ZrNbO4 (P-1) | DFT (r2SCAN) | cell volume per atom: 11.4 A^3/atom
K5Ti3F14 (P4/mnc) | r2SCAN+U | cell volume per atom: 15.8 A^3/atom
Bi2SiS5 (C2/c) | r2SCAN+rVV10 | cell volume per atom: 24.7 A^3/atom
In2W2O5 (P21/c) | DFT (r2SCAN) | cell volume per atom: 14.8 A^3/atom